Simulation summary

With r2SCAN-D4//ωB97X-D3(BJ), we obtain for the gas-phase ion-pair formation e⁻ + Mo(MeCp)(CO)(NO) → Mo(MeCp)(CO)⁺ + NO⁻ + e⁻ (remark: not checked against measurements) a 0 K thermochemical limit for the reaction of 9.73 eV.
With ωB97M-V//ωB97X-D3(BJ), we obtain for the gas-phase dissociative ionization e⁻ + ReBr5 → ReBr4 + Br⁺ + 2 e⁻ (remark: not checked against measurements; far from the other functionals) a 0 K thermochemical limit for the reaction of 13.53 eV.
With PBE0-D3(BJ)//ωB97X-D3(BJ), we obtain for electron-attachment-induced CO loss from gas-phase Pt(CO)2(OH2) giving Pt(CO)(OH2)⁻ (remark: not checked against measurements) a 0 K thermochemical limit for the reaction of 0.50 eV.
Calculations on the gas-phase dissociative electron attachment e⁻ + SiMe2(NHSiMe3) → SiMe2⁻ + NHSiMe3 with ωB97M-V//ωB97X-D3(BJ) (remark: not checked against measurements) yield a 0 K thermochemical limit for the reaction of 3.27 eV.